DFT results

| compound | symmetry | case | method | remark | result |
|---|---|---|---|---|---|
| RhCo3Ni2Al6 | No. 12 | (001) slab, d_slab = 6.1 Å | DFT (PBEsol) | - | net magnetic moment μ 0.01 μB per atom |
| Mg3La3PdAu2 | P-62m | (10-10) surface, 13.4 Å film | r²SCAN+SOC | - | work function 2.85 eV |
| HfZrZn4 | No. 216 | neutral Vac_Zn, 24-atom supercell | LAK | - | electronic density of states near the Fermi level (within about 0.4 eV) 0.896 states/eV per atom |
| SbTeCl | No. 156 | two-dimensional crystal, 2L | rVV10 | - | hole eff. mass (directional harmonic avg.) 1.160 mₑ |
| CsAgAu2Se2 | C2/m | neutral Au-on-Cs antisite, 36-atom cell, from the pure elements | DFT (PBEsol) | - | E_form 3.91 eV |
| SrCaAu2Ga2 | No. 164 | - | DFT (PBEsol) | - | V/N 22.5 A^3/atom |
| CsCl-type ruthenium monosilicide | - | Pb_Si, 1 in every 16 substituted | DFT (r2SCAN) | - | a-axis length 2.944 Å; mean dopant-site bond length (CN = 8) 2.660 Å; relative change in mean atomic volume 3.183 % |
| RbCuFCl2 | No. 140 | (100) slab, d_slab = 3.6 Å | r²SCAN+D4 | - | work function 6.08 eV |
| VRh3 | No. 221 | Co_V, 1 in every 8 substituted | hybrid DFT (HSE06) | - | energy of substitution 1.49 eV |
| ZrTi3Te8 | No. 166 | - | DFT (LDA) | - | electronic density of states near the Fermi level (within about 0.4 eV) 0.542 states/eV per atom |
| TiPt12In3 | No. 123 | neutral Vac_Pt (site 3 of 5), 32-atom supercell | DFT (PBEsol) | - | electronic density of states near the Fermi level (within about 0.4 eV) 0.587 states/eV per atom |
| SnGe6Si | No. 82 | Al_Ge (site 2 of 3), 1 in every 24 substituted | hybrid DFT (HSE06) | doubtful: the cell isn't fully relaxed | energy of substitution 0.54 eV |
| TaFe2Al | No. 123 | neutral Vac_Fe, 32-atom supercell, referenced to the pure elements | MACE-MPA-0 (machine-learned potential) | - | E_form 1.47 eV |
| haradaite (SrVSi2O7) | - | N_O (site 4 of 4), 1 in every 28 substituted | r²SCAN+rVV10 | doubtful: it includes the strain energy of another functional's geometry | energy of substitution 3.77 eV |
| SrPb3Ti4O12 | No. 38 | Ga_Pb (site 1 of 3), 1 in every 6 substituted | DSH | - | calculated occupied-unoccupied gap 2.092 eV; total magnetic moment per cell 1 μB; maximum site-projected spin moment 0.226 μB |
| L12-ordered Au3Cu | - | Bi_Au, 1 in every 24 substituted | hybrid DFT (HSE06) | - | energy of substitution 0.79 eV |